Formula & Space group & Case & Functional & Remark & Result \\
\hline
monoclinic HfO$_2$ & P2$_1$/c & complex of Sn replacing Hf and the Cu interstitial, in its lowest form at each charge & DFT (r2SCAN) & not checked against measurements & V$_{rel}$ (q = +1, E$_F$ = VBM) 6.9 Å³; relaxation volume for q = +1, E$_F$ at the CBM 7.8 Å³; slope of defect formation energy vs. (001) biaxial tensile strain, charge state +1, Fermi level at VBM -76 meV/%; formation energy change per unit tensile strain under [100] uniaxial stress, q = +1, E$_F$ at the valence band maximum -9 meV/% \\
corundum (Al$_2$O$_3$) & - & Tc replacing Al, in its lowest form at each charge & DFT (r2SCAN) & not checked against measurements & relaxation volume of the defect with charge 0 7.8 Å³ \\